Computed values

Compound; Method; Remark; F-P separation at the saddle point for the dissociating bond [Å]; Magnitude of the imaginary vibrational wavenumber at the saddle point, slab kept rigid [cm⁻¹]; net adsorbate charge at the transition state from Bader analysis [e]; ZPE difference between transition state and initial state [eV]
PF2(ads) → PF(ads) + F(ads) on Al-terminated NiAl(100); rev-vdW-DF2; further bonds break past the saddle; 2.22; 199; -2.32; -0.02